Computed values

According to PET-MAD-S 1.6+D3(BJ) (machine-learned potential), Hf3ZrO8 (P-42m) ((001) plane strained biaxially by -3.6%, remaining dimensions unchanged) (remark: without LO-TO splitting) has a maximum zone-center phonon frequency (no LO-TO splitting) of 793 cm-1.
At the PBEsol level, NbWIr6 (P-6m2) (+2% [0001] uniaxial strain) shows a computed band gap of 0.00 eV.
At the HSE06@PBE level, WMoSe3Te (P3m1) shows a computed smallest valence-to-conduction band gap at the same k-point of 1.900 eV.
At the revTPSS level, L12 Ni3Si (lattice fixed to that of Ni3Ge) shows a magnetization M of 0.00 μB/atom.
According to PBE+U, CsNa2CoF5 (P4/mbm) has an E_form of -2.65 eV per atom.
According to r2SCAN, Ba2TiSnO6 (P4/mmm) (uniaxial ε_[110] = +4.5%, ε⊥ = 0) has an elastic strain energy of 23.62 meV atom⁻¹ and a σ_uniaxial (tensile > 0) of 12.42 GPa.
According to SevenNet-l3i5 (machine-learned potential), ScLuBiAlO6 (R3) has an E_form of -2.75 eV per atom.
According to r2SCAN, SrPbZr2O6 (P4/mmm) (lattice fixed to that of SrCaZr2O6) (remark: doubtful) has an electron effective mass of 0.82 m0.
According to r2SCAN, Ag2AlGaS4 (I-4) has a C13 of 60.44 GPa, a C33 of 80.94 GPa and a C44 of 24.16 GPa.
According to PET-OMat-S (machine-learned potential), HfZrO4 (Cmmm) (+3% biaxial strain parallel to (001)) has a volume of 13.5 Å³ per atom.
According to RPBE, Pb3ZrNb2O9 (P4mm) has an electronic density of states near the Fermi level (within about 0.4 eV) of 0.285 states/eV per atom.
At the HSE06 level, PbHgTe2 (P3m1) shows a computed band gap of 0.78 eV.
According to PBE+D3(BJ), Hf3NbS8 (P2/m) (-1.5% [010] uniaxial strain) has a computed band gap of 0.00 eV.
According to LDA, ScAgBr4 (P2/m) (remark: doubtful) has an electron effective mass of 1.30 m0.
According to r2SCAN+rVV10, HgZnOS (P3m1) has an electronic density of states near the Fermi level (within about 0.2 eV) of 0.136 states/eV per atom.
At the PBE level, GaN (P6_3/mmc) (optimized from the NiAs prototype) shows an energy relative to wurtzite of 608.0 meV atom⁻¹.
At the GFN1-xTB (tight binding) level, In3AlN4 (C2/m) (+1% uniaxial strain along [010]) shows an elastic strain energy of 0.667 meV atom⁻¹ and a σ_uniaxial (tensile > 0) of 1.591 GPa.
According to PBE+D3(BJ), Mo4SSe7 (Pm) (uniaxial ε_[100] = +2.4%, ε⊥ = 0) (remark: doubtful) has an electron effective mass of 0.62 m0.
At the PET-OMAD-S (machine-learned potential) level, SnMgSeTe (R3m) (remark: without LO-TO splitting) shows a maximum zone-center phonon frequency (no LO-TO splitting) of 198 cm-1.
At the PET-OMAD-S (machine-learned potential) level, YInN2 (P3m1) shows an E_form of -0.81 eV per atom.
According to TPSS, HfWO5 (Pmn2_1) (at p = 4 GPa) has a volume of 14.2 Å³ per atom.
According to RPBE, InScN2 (P3m1) (at p = 12 GPa) has a volume of 13.7 Å³ per atom.
According to r2SCAN, Nb4RuAlC2 (P-3m1) (applied [0001]–[11-20] shear of +6.75%) has a mean distance to the closest neighbouring atom of 2.301 Å, a d_min(C–first shell) of 2.159 Å and a longest center-to-vertex distance in the C coordination polyhedron of 2.208 Å.
According to PBEsol, CaAgNiP2 (I-4m2) (on the lattice of BaAgNiP2) has a mean distance to the closest neighbouring atom of 2.636 Å and a ⟨d⟩ from the Ca site to its 16 NNs of 3.408 Å.